r2SCAN+rVV10 gives rhombohedral Cd<sub>2</sub>CsLaS<sub>2</sub>Te<sub>2</sub> (R-3m) a calculated band-gap energy of 2.03 eV.

r2SCAN+U predicts that orthorhombic CaCuO<sub>2</sub> (Cmcm) has a calculated band-gap energy of 1.94 eV. In the lab, CaCuO2 (P4/mmm) shows a band gap of 1.5 eV.

DFT-HSE06 predicts that trigonal CaOs<sub>9</sub>Pt<sub>3</sub>Sb<sub>36</sub>Sr<sub>2</sub> (P-3) has a calculated band-gap energy of 0.50 eV.

DFT-HSE06 predicts that orthorhombic S<sub>5</sub>Sb<sub>2</sub> (Ama2) has a calculated band-gap energy of 1.81 eV.

DFT-HSE06 predicts that orthorhombic O<sub>9</sub>Ta<sub>2</sub>Ti<sub>2</sub> (Cmmm) has a calculated band-gap energy of 3.08 eV.

DFT-HSE06 predicts that monoclinic O<sub>8</sub>Pd<sub>3</sub>Ti (Pm) has a calculated band-gap energy of 2.53 eV.

DD-r2SCANH with spin-orbit coupling predicts that orthorhombic Cl<sub>2</sub>F<sub>2</sub>Rb<sub>2</sub>Sn (Pnma) has a calculated band-gap energy of 6.29 eV.

DFT-HSE06 predicts that monoclinic KNa<sub>5</sub>O<sub>8</sub>P<sub>2</sub> (P2<sub>1</sub>) has a calculated band-gap energy of 5.78 eV.

DFT-r2SCAN gives A15 W a calculated band-gap energy of 0.00 eV. As measured, it has a band gap of 0 eV (β, a metal, no gap).

DFT-HSE06 predicts that NaV2Co2Sb3 (P3m1) has a calculated band-gap energy of 0.08 eV.

DFT-r2SCAN gives Mn2Fe3Co3 (Pmmm) a calculated band-gap energy of 0.00 eV.

DFT-r2SCAN gives tetragonal LiMg<sub>2</sub>NTe (P4/mmm) a calculated band-gap energy of 1.43 eV.

DFT-HSE06 gives tetragonal O<sub>4</sub>RhSb (I4<sub>1</sub>md) a calculated band-gap energy of 1.98 eV.

DFT-r2SCAN predicts that triclinic O<sub>4</sub>Rb<sub>4</sub>Sn (P-1) has a calculated band-gap energy of 2.82 eV.

DFT-r2SCAN gives hexagonal H<sub>3</sub>NO<sub>6</sub>Sr<sub>2</sub> (P-62m) a calculated band-gap energy of 3.37 eV.

DD-RSH-CAM gives MgAl2SiN4 (Cmc21) a calculated band-gap energy of 6.12 eV.

DFT-r2SCAN predicts that tetragonal AsBiZn (P4<sub>1</sub>2<sub>1</sub>2) has a calculated band-gap energy of 0.41 eV.

DFT-HSE06 gives tetragonal Al<sub>2</sub>AuKSeTe<sub>3</sub> (I4<sub>1</sub>/acd) a calculated band-gap energy of 2.37 eV.

DFT-HSE06 predicts that K3Ba4AgZr4Nb4O24 (P-43m) has a calculated band-gap energy of 3.71 eV.

HSE06+D3 gives tetragonal K<sub>5</sub>Se<sub>2</sub>Te (I4/m) a calculated band-gap energy of 0.93 eV.

r2SCAN+rVV10 gives orthorhombic AlSi<sub>2</sub>Y (Cmcm) a calculated band-gap energy of 0.00 eV.

DFT-HSE06 predicts that triclinic Cu<sub>2</sub>Nb<sub>2</sub>O<sub>12</sub>Ti<sub>3</sub> (P-1) has a calculated band-gap energy of 1.75 eV.

DFT-HSE06 predicts that rhombohedral HoS<sub>2</sub>Tl (R-3m) (remark: 4f levels left out) has a calculated band-gap energy of 1.99 eV.

r2SCAN+rVV10 predicts that triclinic Ca<sub>2</sub>O<sub>8</sub>PdV<sub>2</sub> (P-1) has a calculated band-gap energy of 1.93 eV.